## CuGeF6 [No. 2]
DFT-PBEsol results
net magnetization: 0.12 μ_B/atom

## NiGeF4 [C2/c]
PBE0 results
net magnetization: 0.33 μ_B/atom